Simulation summary

Q: What does ωB97M-V/SMD//B3LYP-D4 give for the aqueous reaction of H3PO4 with Si(NHSiH3)2(OH)–NHSiH3 (a molecular model of silicon nitride) to cleave the Si–N linkage (extra explicit waters: 3, etchant: 1 M, mechanism: associative) (remark: this method missed its lab check; the vibrations don't confirm a saddle)?
A: The electronic energy of the first transition state relative to the separated reactants (Si-O forms) is -38.7 kJ/mol.

Q: What does ωB97M-V/SMD//B3LYP-D4 give for the H3PO4-facilitated splitting of the Si–N linkage of SiF3-NHSiH3 (a molecular model of silicon nitride) by water in aqueous media (extra explicit waters: 3, etchant: 1 M, mechanism: associative) (remark: this method missed its lab check; no saddle was found, so a constrained structure stands in for it)?
A: The electronic energy of the first transition state relative to the separated reactants (Si-O forms) is -27.1 kJ/mol and the electronic energy of the sixth transition state relative to the separated reactants (Si-N breaks) is -51.0 kJ/mol.

Task: estimate the ωB97M-V/SMD//B3LYP-D4 result for aqueous-phase Si–N bond cleavage by H2O, aided by ethylenediamine, in the SiN_x model cluster SiF3-N(SiH3)2 (extra explicit waters: 3, etchant: 1 M, mechanism: associative) (remark: this method missed its lab check; no saddle was found, so a constrained structure stands in for it).
Answer: electronic energy of the first transition state relative to the separated reactants (Si-O forms) -24.6 kJ/mol

Q: What does ωB97M-V/SMD//B3LYP-D4 give for hydrolytic Si–N scission by the acid H3O⁺(aq) in a Si(NHSiH3)2(NH2)-NHSiH3 cluster representing silicon nitride (extra explicit waters: 3, etchant: 1 M, mechanism: associative) (remark: this method missed its lab check; no saddle was found, so a constrained structure stands in for it)?
A: The electronic energy of the first transition state relative to the separated reactants (Si-O forms) is -53.5 kJ/mol.

Task: estimate the ωB97M-V/SMD//B3LYP-D4 result for the aqueous cleavage of the Si-O bond of SiH3-OSiH3 (a cluster model of hydrogen silsesquioxane) by acid hydrolysis with H3O⁺ (3 further explicit waters, etchant at 1 mol/L, associative path) (remark: this method missed its lab check; no saddle was found, so a constrained structure stands in for it; probably too high, as the hydronium must stay beside the bond).
Answer: electronic energy of the first transition state relative to the separated reactants (Si-O forms) 15.7 kJ/mol

Task: estimate the ωB97M-V/SMD//B3LYP-D4 result for the aqueous cleavage of the Si-Br bond of Si(SiH3)3-Br (a cluster model of silicon after a halogen's etch) by HO2⁻ (keeping its O-O bond) (3 further explicit waters, etchant at 1 mol/L, associative path) (remark: this method missed its lab check; no saddle was found, so a constrained structure stands in for it).
Answer: electronic energy of the first transition state relative to the separated reactants (Si-O forms) -27.6 kJ/mol

Q: What does ωB97M-V/SMD//B3LYP-D4 give for the aqueous oxidation of the Si-C bond of SiF3-CH3 (a cluster model of a low-k organosilicate) by HO2⁻ (with 3 extra water molecules treated explicitly, 1 mol L⁻¹ etchant, oxidation via a multistep mechanism) (remark: this method missed its lab check; no saddle was found, so a constrained structure stands in for it; a structure keeps a stray imaginary mode)?
A: The electronic energy of the first transition state relative to the separated reactants (Si-O forms) is -19.3 kJ/mol.

Task: estimate the ωB97M-V/SMD//B3LYP-D4 result for the splitting of the silicon model compound Si(SiH3)2F-SiH3 at the Si-Si bond by the F⁻ anion in water (extra explicit waters: 3, etchant: 1 M, mechanism: associative) (remark: this method missed its lab check; no saddle was found, so a constrained structure stands in for it).
Answer: electronic energy of the first transition state relative to the separated reactants (Si-F forms) -32.3 kJ/mol and electronic energy of the second transition state relative to the separated reactants (Si-Si breaks) -3.0 kJ/mol

Task: estimate the ωB97M-V/SMD//B3LYP-D4 result for the aqueous cleavage of the Si-H bond of SiH-H on an edge of a ten-atom cage cut from silicon and capped with H, as on a (100) face (a cluster model of silicon) by HF2⁻ (extra explicit waters: 3, etchant: 1 M, mechanism: associative) (remark: this method missed its lab check; a structure keeps a stray imaginary mode; the vibrations don't confirm a saddle).
Answer: electronic energy of the first transition state relative to the separated reactants (Si-F forms) 45.9 kJ/mol

Task: estimate the ωB97M-V/SMD//B3LYP-D4 result for the aqueous oxidation of the Si-Si bond of Si(SiH3)F2-SiH3 (a cluster model of silicon) by ClO⁻ (3 further explicit waters, etchant at 1 mol/L, multistep oxidation) (remark: this method missed its lab check; no saddle was found, so a constrained structure stands in for it).
Answer: electronic energy of the first transition state relative to the separated reactants (Si-O forms) -33.6 kJ/mol

Q: What does ωB97M-V/SMD//B3LYP-D4 give for hydrolytic Si–O cleavage facilitated by aqueous H2PO4⁻ in a SiF3-OSi(OH)3 cluster representing SiO2 (extra explicit waters: 3, etchant: 1 M, mechanism: associative) (remark: this method missed its lab check; the vibrations don't confirm a saddle)?
A: The electronic energy of the first transition state relative to the separated reactants (Si-O forms) is -56.0 kJ/mol.

Q: What does ωB97M-V/SMD//B3LYP-D4 give for aqueous-phase Si–O bond cleavage by H2O, aided by H3PO4, in the SiO_xN_y model cluster SiF3-OSi(NH2)3 (extra explicit waters: 3, etchant: 1 M, mechanism: associative) (remark: this method missed its lab check; no saddle was found, so a constrained structure stands in for it)?
A: The electronic energy of the first transition state relative to the separated reactants (Si-O forms) is -62.1 kJ/mol.

Task: estimate the ωB97M-V/SMD//B3LYP-D4 result for the aqueous cleavage of the Ge-O bond of GeF3-OGe(OH)3 (a cluster model of GeO2) by HF (3 further explicit waters, etchant at 1 mol/L, associative path) (remark: this method missed its lab check; no saddle was found, so a constrained structure stands in for it).
Answer: electronic energy of the first transition state relative to the separated reactants (Ge-F forms and H transfer) -42.4 kJ/mol

Task: estimate the ωB97M-V/SMD//B3LYP-D4 result for aqueous-phase scission of the silicon–oxygen bond in SiF3-OSiH3 (a molecular model for SiO2) by the OH⁻ ion (extra explicit waters: 3, etchant: 1 M, mechanism: associative) (remark: this method missed its lab check; no saddle was found, so a constrained structure stands in for it).
Answer: electronic energy of the first transition state relative to the separated reactants (Si-O forms and H transfer) -24.8 kJ/mol

Task: estimate the ωB97M-V/SMD//B3LYP-D4 result for F⁻ attack in aqueous solution that breaks the Si–Si bond of SiF2-Si on a (100)-type edge of a ten-atom silicon cage passivated with hydrogen (extra explicit waters: 3, etchant: 1 M, mechanism: associative) (remark: this method missed its lab check; no saddle was found, so a constrained structure stands in for it).
Answer: electronic energy of the first transition state relative to the separated reactants (Si-F forms) -40.2 kJ/mol

Q: What does ωB97M-V/SMD//B3LYP-D4 give for the oxidation of the Si–Si bond in the silicon cluster model SiF3-Si(SiH3)3 by HO2⁻ in aqueous solution (with 3 extra water molecules treated explicitly, 1 mol L⁻¹ etchant, oxidation via a multistep mechanism) (remark: this method missed its lab check; no saddle was found, so a constrained structure stands in for it)?
A: The electronic energy of the first transition state relative to the separated reactants (Si-O forms) is -39.5 kJ/mol.